Crystal; Space group; System; Functional; Remark; Result; observed
Sr₃TeSe₂; Immm; -; the study of doping limits (r²SCAN+rVV10, against HSE06's band edges); -; "p-type doping limit relative to the valence band maximum -0.46 eV; n-type dopability limit below the conduction-band minimum (CBM) -1.35 eV; higher of the two doping limits, each measured into the gap from its band edge -0.46 eV"; -
LiTlZnO₃; C222₁; -; r²SCAN+rVV10; -; formation energy from the elements -1.40 eV atom⁻¹; -
ZrPtGe (202̄1) surface; P6̄2m; -; DFT (r2SCAN); -; surface energy 1.59 J m⁻²; -
NaCuCdGeS₄; I4̄; -; the study of doping limits (r²SCAN, against HSE06's band edges); -; "p-type doping limit relative to the valence band maximum 1.08 eV; n-type dopability limit below the conduction-band minimum (CBM) 0.56 eV; doping limit (lesser of n-type and p-type) 0.56 eV"; -
Ti₂Mo₂GeC₃; P6₃/mmc; -; DFT (r2SCAN); -; volume per atom 11.6 Å³/atom; -
In₃Te₂Se₂; C2/m; v_Te[0] center; r²SCAN+rVV10; -; net moment change per monovacancy (ΔM_vac) 0.00 μB; -
PbNi₃O₄ (001) surface; P4/nmm; -; r²SCAN+U; -; surface energy 0.11 J m⁻²; -
Ta₁₀Ni₂Rh₃ (201) surface; Pnnm; ISPIN = 1; DFT (r2SCAN); -; surface energy 2.86 J m⁻²; -
Y2Zn; Pnma; (111) surface; DFT (r2SCAN); -; work function 2.91 eV; -
Ba2ZnO2Te; P4/mbm; -; the study of doping limits (r²SCAN, against HSE06's band edges); -; "p-type doping limit relative to the valence band maximum 0.29 eV; n-type dopability limit below the conduction-band minimum (CBM) 0.56 eV"; -
Sr₄GeSi; R3̄m; -; LAK; -; volume per atom 37.8 Å³/atom; -
NaTaSe₂; P6₃/mmc; Heᵢ center; DFT (r2SCAN); -; "interstitial helium binding energy -0.90 eV; relaxation volume Ω_rel of an interstitial helium atom 7.5 Å^3; net cell magnetic moment change ΔM for one added He atom 0.00 μB"; -
BiTcO5; P-1; -; r²SCAN+rVV10; -; "rigidity modulus 16 GPa; Young modulus 40 GPa"; -
BaPd₅; Pnma; -; DFT (r2SCAN); -; calculated VBM–CBM gap 0.00 eV; -
ScAuGe; P6₃mc; -; DFT (r2SCAN); -; "crystal density 9.33 g/cm^3; ΔE vs. competing phases -51 meV per atom; atomization energy per atom 4.56 eV atom⁻¹; Fermi-level density of states 0.14 per eV per atom"; -
Ti₁₄Ge₃N₁₂ (0001) surface; P6̄m2; -; DFT (r2SCAN); -; work function 5.49 eV; -
LiHf₂ZrRu₂Ir₃Al₂Si (011) surface; Imm2; -; DFT (r2SCAN); may be polar; surface energy 2.21 J m⁻²; -
Sn2Se3S; C2; -; hybrid DFT (HSE06); -; calculated VBM–CBM gap 2.15 eV; -
Hf₅TiTe₄; Cmmm; -; r²SCAN+D4; -; "rigidity modulus 33 GPa; Young modulus 80 GPa"; -
Na2La2Ti2GeO10; I4/mmm; -; DFT (r2SCAN); -; formation energy from the elements -3.03 eV atom⁻¹; -
NaSrPd₄Si₄; P4mm; -; DFT (r2SCAN); -; "rigidity modulus 27 GPa; Young modulus 75 GPa"; -
Mg₃Zn₅Pt₄O₁₆; Cmm2; -; DFT (r2SCAN); -; magnetic moment 0.00 μB/atom; -
Zn₃V₅O₁₅; P1̄; -; r²SCAN+U; -; "crystal density 3.84 g/cm^3; ΔE vs. competing phases 41 meV per atom"; -
Ca4Cd3ZnHf8O24; P-1; -; DFT (r2SCAN); -; compression modulus 144 GPa; -
GaZrAsO₆; P312; -; hybrid DFT (HSE06); -; volume per atom 10.4 Å³/atom; -
GaHfO₃ (101̄2) surface; P3̄1m; -; DFT (r2SCAN); -; surface energy 1.13 J m⁻²; -
TiTa₃Re₄; R3̄m; -; DFT (r2SCAN); -; compression modulus 283 GPa; -
ZnTiV₂O₈ (001) surface; C2/m; -; DFT (r2SCAN); -; surface energy 0.77 J m⁻²; -
Zr2S; P63/mmc; (10-11) surface; r²SCAN+rVV10; -; work function 3.98 eV; -
KLaO₂; P6₃/mmc; -; DFT (r2SCAN); -; "crystal density 4.68 g/cm^3; ΔE vs. competing phases 9 meV per atom; atomization energy per atom 5.47 eV atom⁻¹"; KLaO2 (α-NaFeO2 type, R-3m): density = 4.68 g/cm³ (powder, directly measured, not X-ray density)
LiTa₆Nb₁₂C₁₅S₆; P3̄1m; -; DFT (r2SCAN); -; formation energy from the elements -0.85 eV atom⁻¹; -
SrBe₄SnO₇; F4̄3m; -; r²SCAN+rVV10; -; formation energy from the elements -2.87 eV atom⁻¹; -